Computed values

Co2PtNi5 (I4/mmm, no. 139) by HSE06 (remark: doubtful: the cell isn't fully relaxed) -> atomic volume 12.1 Å^3/atom